Calculated properties

According to HISS+SOC, monoclinic ordered Hg₀.₇₅Zn₀.₂₅S(0 1 0) surface [Cm] (film 4.0 angstroms in thickness) has a theoretical minimum direct energy gap of 2.761 eV.
At the DFT (r2SCAN) level, tetragonal NiLaGeN(1 0 0) surface [P4/nmm] (film 7.6 angstroms in thickness) shows a nearest-neighbor distance averaged over all atoms of 2.142 Å, an extent of the slab's atomic coordinates along the surface normal of 6.176 Å and a shortest interatomic contact of 1.924 Å.
According to DFT-PBEsol, tetragonal Pt₇MnSi₂ [I4/mmm] (remark: not the ground state) has a transverse elastic wave velocity in the polycrystal of 2.249 km s⁻¹ and a θD from elastic constants of 304.8 K.
According to SevenNet-l3i5 (machine-learned potential), tetragonal BiCuCa(0 0 1) surface [P4/nmm] (film 13.8 angstroms in thickness) has a surface energy of 0.2 J/m2.
According to PET-OMAD-S (machine-learned potential), tetragonal AlGa₂In₂As₅ [I4̄m2] has a softest optical mode frequency at q = 0 (negative if unstable) of 43.78 cm^-1.
According to hybrid DFT (HSE06), triclinic AlGaSbAs [P1] has an optical transition energy (median) of 4.309 eV.
According to DFT (r2SCAN), a neutral Si_Te center in a sheet of Si₂Te₃ (30-atom simulation cell) has an electronic DOS in a window of about ±0.4 eV centered on the Fermi energy of 0.294 states/eV per atom.
According to r²SCAN+rVV10, a neutral Ni vacancy in ZrNi4P2 [P42/mnm] (28-atom cell, from the pure elements) has a formation enthalpy of 1.2 eV.
At the DFT (r2SCAN) level, a sheet of TaPt2S3Se3 [Cm] (2 layers) (remark: doubtful) shows a workfunction of 4.7 eV.
According to DFT-PBEsol, trigonal SnBa₂Te₃ [P3̄m1] has a θD from elastic constants of 180.3 K.
At the DFT (LDA) level, a C_B center in tetragonal Ga₂In₂BAs₅ [I4̄m2] (substituted fraction x = 1/5) (remark: doubtful: it includes the strain energy of another functional's geometry) shows an energy of substitution of 2.9 eV.
At the HSE12s level, tetragonal AgBa₂O₄(0 0 1) surface [I4/mmm] (film 12.9 angstroms in thickness) (remark: doubtful: it includes the strain energy of another functional's geometry) shows a surface energy of 0.5 J/m2.
According to DFT-PBEsol, tetragonal Co₂FeScC [P4/mmm] has a transverse elastic wave velocity in the polycrystal of 4.124 km s⁻¹ and a θD from elastic constants of 620.7 K.
At the hybrid DFT (HSE06) level, hexagonal Ga₂Pt₄HfY(112̄0) surface [P6̄m2] (film 10.7 angstroms in thickness) (remark: doubtful: it includes the strain energy of another functional's geometry) shows a surface energy of 1.6 J/m2.
According to DFT (r2SCAN), a Cl_O center (site 2 of 6) in orthorhombic Ti₄La₃SrO₁₂ [Pmm2] (substituted fraction x = 1/24) has an energy of substitution of 5.2 eV.
According to DFT-PBEsol, tetragonal CoCuLaP₂ [I4̄m2] has an electronic DOS in a window of about ±0.2 eV centered on the Fermi energy of 0.618 states/eV per atom.
At the DFT-PBEsol level, a (001) film of SrIr4Ga2Ge4 (about 9 Å thick (on the ordered crystal's own axes)) shows an electronic DOS in a window of about ±0.2 eV centered on the Fermi energy of 0.421 states/eV per atom.
According to DFT (r2SCAN), a Ge_Ir center in trigonal SnIr [P3̄m1] (substituted fraction x = 1/18) has a lattice constant a of 4.049 Å, a c-axis lattice parameter of 5.529 Å, an average distance from the impurity site to the 8 nearest atoms of 2.795 Å and a relative change in volume per atom of 1.083 %.
At the MS-B86bl level, the (110) surface of MgAgSn [F-43m] (13.7 Å film) shows an electronic DOS in a window of about ±0.2 eV centered on the Fermi energy of 0.484 states/eV per atom.
According to DFT (r2SCAN), In2Se [P63/mmc] has a lattice constant a of 4.145 Å and a c-axis lattice parameter of 11.29 Å.
At the vdW-DF-cx level, the (101) surface of CuInSn [P42/mmc] (14.6 Å film) shows a workfunction of 4.1 eV.
According to DFT (r2SCAN), a neutral V_S center in rhombohedral BiKSSe [R3m] (relative to the pure elements, supercell of 28 atoms) has a formation enthalpy of 2.5 eV.
At the GFN1-xTB (tight binding) level, a neutral V_S center (site 1 of 3) in hexagonal W₃NbS₆Se₂ [P6̄m2] (36-atom simulation cell) shows an electronic DOS in a window of about ±0.4 eV centered on the Fermi energy of 0.354 states/eV per atom.
At the DFT (r2SCAN) level, tetragonal Mn₂VNb(1 1 0) surface [P4/mmm] (film 6.2 angstroms in thickness) (remark: doubtful) shows a workfunction of 4.4 eV.
At the DSH level, a Sn_P center in hexagonal Ca₃Sr₃As₄P₂ [P6̄2m] (substituted fraction x = 1/6) shows a maximum local spin moment of 0.190 μ_B.
At the CHGNet 0.3.0 (machine-learned potential) level, monoclinic Ti₂CrTe₄(1 1 0) surface [C2/m] (film 7.2 angstroms in thickness) shows a surface energy of 0.3 J/m2.
According to HSE03, hexagonal Ni₆ScGe₄ [P6̄m2] has an electronic DOS in a window of about ±0.4 eV centered on the Fermi energy of 0.400 states/eV per atom.
At the DFT-PBEsol level, a Ge_O center (site 2 of 3) in triclinic RuLaBa₂O₆ [P1̄] (substituted fraction x = 1/18) (remark: not the ground state) shows a maximum local spin moment of 1.407 μ_B.
At the r²SCAN+SOC level, the (110) surface of Heusler ZrNi2Ga [Fm-3m] (6.4 Å film) shows a surface energy of 1.7 J/m2.
At the hybrid DFT (HSE06) level, tetragonal CdK₂GeS₄ [I4̄2m] shows an average volume per atom of 25 Å³ per atom.
At the r²SCAN+SOC level, Ga substituting for Au in PdAuO2 [P63/mmc] (1 in 8) shows an energy of substitution of -1.1 eV.
At the DFT-PBEsol level, tetragonal SnGa₂In(1 0 1) surface [P4/nmm] (film 8.2 angstroms in thickness) shows an electronic DOS in a window of about ±0.2 eV centered on the Fermi energy of 0.488 states/eV per atom.